Computed values

PBEsol+D3(BJ) run on Rb2Sb2SSe3 [P1] (remark: doubtful: it includes the strain energy of another functional's geometry) finished: formation enthalpy = -0.66 eV per atom
HSE06 run on Sr₂MgAl₇ [P4̄m2, no. 115] finished: calculated band-gap energy = 0.00 eV